Within PBE+D4, tetragonal strontium copper oxide SrCu2O2 in No. 141 ((110)-plane biaxial strain: +2%, cell clamped out of plane) is found to have a calculated electronic band gap of 1.60 eV. As measured, unstrained SrCu2O2 (tetragonal, I41/amd) has a band gap of 3.3 eV (direct).